Crystal, System, Theory, Remark, Conduction band minimum below the vacuum level [eV]
BiSbSeTe2, nanosheet, LDA, doubtful, 4.41